Computed values

Hg3Se2S (space group Imm2, No. 44) / r²SCAN+rVV10 / crystallographic density D_x 7.88 g/cm3 / signed distance to the hull of all other phases (positive above) 33 meV atom⁻¹ / E_coh 2.00 eV per atom / D(E_F) 0.01 per eV per atom
In2Ga3As3S3 (space group Pmm2, No. 25) / HSE06 / calculated band gap 1.7 eV
LaN2 (space group C2/c), (10-1) surface / r2SCAN / E_vac − E_F 2.0 eV
Ba5Co5O14 (space group P-3m1, No. 164) / r2SCAN / K_0 115 GPa
V5C2 (space group C2/c, No. 15) / r2SCAN / volume per atom 11 Å^3/atom
Ca2LaZn (space group C2/m, No. 12) / r²SCAN+rVV10 / weighted surface energy of the Wulff shape 0.737 J m⁻² / largest {hkl} Wulff area fraction 25 % / particle flatness (Wulff model) 1.08 / elongation of the Wulff shape 1.07 / degree of sphericity of the equilibrium crystal habit 0.94 / formation energy E_f of 5 nm NPs 0.106 eV per atom
Li3Mg5PbBi3 (space group R3m, No. 160), (0001) surface / r2SCAN (remark: may be polar) / surface energy σ 0.4 J m⁻²
strontium scandate (space group Cmcm, No. 63) / r2SCAN / volume per atom 13 Å^3/atom
Y15WAu16 (space group Fm-3m, No. 225), spin-unpolarized / r2SCAN / volume per atom 23 Å^3/atom
RuPt3 (space group P4/nmm, No. 129) / r2SCAN / r2SCAN-calculated hydrogen adsorption energy ΔE_H -0.70 eV / difference in adsorption energies (H minus S) at the r²SCAN level 1.97 eV
PdGa15Ge4Sb8Te4 (space group Cm, No. 8) / r²SCAN+rVV10 / modulus of rigidity (G) 28 GPa / Young's modulus (Y) 72 GPa
ordered K1.5Na0.5WO4 (space group C2/c, No. 15) / r2SCAN / formation enthalpy -2.4 eV per atom
Sc2Zr3N4 (space group P-3m1, No. 164) / r2SCAN / formation enthalpy -1.8 eV per atom
IrZn3 (space group I4/mmm) / r2SCAN / modulus of rigidity (G) 56 GPa / Young's modulus (Y) 152 GPa
Ag3InGa2Se6 (space group I-4, No. 82) / r²SCAN+rVV10 / K_0 57 GPa
copper metavanadate (space group P-1, No. 2), (010) surface / r2SCAN (remark: perhaps lowered by a distortion) / surface energy σ 0.6 J m⁻²